DFT results

Q: What does DFT-r2SCAN give for WMoS3O (Amm2)?
A: The avg. distance from S to its 3 NNs is 2.366 angstrom.

Task: estimate the DFT-PBEsol result for Bi<sub>2</sub>SeS<sub>2</sub> (Pnma, #62).
Answer: avg. distance from S to its 3 NNs 2.806 angstrom

Q: What does PBE+D3(BJ) give for Hf<sub>2</sub>Sn<sub>2</sub>Se<sub>3</sub>S<sub>5</sub> (Cm, #8)?
A: The avg. distance from S to its 3 NNs is 2.567 angstrom and the avg. distance from Se to its 3 NNs is 2.687 angstrom.

Task: estimate the DFT-PBEsol result for Mn<sub>2</sub>SO<sub>3</sub> (Pmc2<sub>1</sub>, #26).
Answer: avg. distance from S to its 3 NNs 2.277 angstrom

Task: estimate the rev-vdW-DF2 result for PtPdSe3S (P21).
Answer: avg. distance from S to its 3 NNs 2.339 angstrom

Q: What does PBE+D3(BJ) give for SnGeS<sub>4</sub> (P2/m, #10)?
A: The avg. distance from S to its 3 NNs is 2.501 angstrom.

Task: estimate the DFT-PBEsol result for Ti<sub>2</sub>SO<sub>3</sub> (Amm2, #38).
Answer: avg. distance from S to its 3 NNs 2.367 angstrom

Q: What does r²SCAN+rVV10 give for Ge<sub>4</sub>S<sub>2</sub>SeTe (Pm, #6)?
A: The avg. distance from S to its 3 NNs is 2.454 angstrom.